DFT results

With r2SCAN meta-GGA, we obtain for AgCd3 (P-6m2) a net spin moment of 0.00 μB/atom.
Calculations on Ca3Ti8SnF40 (Cm) with PBE0 yield a net spin moment of 0.00 μB/atom.
With r2SCAN meta-GGA, we obtain for Si2BP (Pca21) a net spin moment of 0.00 μB/atom.
Calculations on B2 YCu with r2SCAN meta-GGA yield a net spin moment of 0.00 μB/atom.
Calculations on Dy2NiSi2 (C2/m) with r2SCAN+rVV10 (remark: 4f moments left out; the magnetic order is undecided) yield a net spin moment of 0.12 μB/atom.
With HSE06 hybrid DFT, we obtain for Li2BaMg(PO4)2 (P-3) a net spin moment of 0.00 μB/atom.
Calculations on Y2Te5 (Cmcm) with r2SCAN+rVV10 yield a net spin moment of 0.00 μB/atom.
With r2SCAN meta-GGA, we obtain for BiSbO4 (P21/c) a net spin moment of 0.00 μB/atom.
With r2SCANh, we obtain for η2-CuAl a net spin moment of 0.00 μB/atom.
Calculations on Ca2MgBi2 (Cmc21) with HSEsol yield a net spin moment of 0.00 μB/atom.
With vdW-DF3-opt2, we obtain for Bi4As2S3 (P-3m1) a net spin moment of 0.00 μB/atom.
Calculations on AgCd2GaS4 (I-42m) with r2SCAN meta-GGA yield a net spin moment of 0.00 μB/atom.
With r2SCAN+U, we obtain for Ni8Rh15VO32 (Cm) (remark: the magnetic order is undecided) a net spin moment of 0.11 μB/atom.
With rev-vdW-DF2, we obtain for GaSeS (P21/c) a net spin moment of 0.00 μB/atom.
With r2SCAN meta-GGA, we obtain for Zr2Ni3Ga5 (Ibam) (remark: the magnetic order is undecided) a net spin moment of 0.03 μB/atom.
With DFT-LDA, we obtain for BaPdZn (P63/mmc) a net spin moment of 0.00 μB/atom.
With r2SCAN meta-GGA, we obtain for CaSi4O9 (P-6c2) a net spin moment of 0.00 μB/atom.
With HSE06 hybrid DFT, we obtain for Ba2Cu2HfSe5 (C2/m) a net spin moment of 0.00 μB/atom.
With r2SCAN+rVV10, we obtain for Pd3InSnSe2 (R-3m) a net spin moment of 0.00 μB/atom.
With r2SCAN meta-GGA, we obtain for ordered Sr0.75Ca0.25HfO3 (Pm) a net spin moment of 0.00 μB/atom.
Calculations on Na2Cu4S3 (C2/m) with r2SCAN meta-GGA yield a net spin moment of 0.00 μB/atom.
Calculations on Ce3S4 (I-43d) with r2SCAN meta-GGA yield a net spin moment of 0.57 μB/atom.
Calculations on Co8Zn4Ga3Ge (C2/m) with r2SCAN meta-GGA yield a net spin moment of 0.00 μB/atom.
With HSE06 hybrid DFT, we obtain for rynersonite (CaTa2O6) a net spin moment of 0.00 μB/atom.
With r2SCAN+U, we obtain for LuY7Cr8Te8O48 (P-1) a net spin moment of 0.00 μB/atom.
With r2SCAN meta-GGA, we obtain for Ru3Ir (Fm-3m) a net spin moment of 1.27 μB/atom.
Calculations on Pr5Eu (Cmmm) with r2SCAN meta-GGA (remark: 4f moments left out) yield a net spin moment of 1.30 μB/atom.
Calculations on BaGa2O4 (P21/c) with r2SCAN meta-GGA yield a net spin moment of 0.00 μB/atom.
Calculations on Ag2HgSiO4 (Fmm2) with r2SCAN meta-GGA yield a net spin moment of 0.00 μB/atom.
Calculations on V3PN (Cmcm) with r2SCAN meta-GGA yield a net spin moment of 0.00 μB/atom.
Calculations on InTe2Se (P21/m) with rev-vdW-DF2 yield a net spin moment of 0.00 μB/atom.
Calculations on Fe4CoSi (P3m1) with r2SCAN meta-GGA yield a net spin moment of 1.89 μB/atom.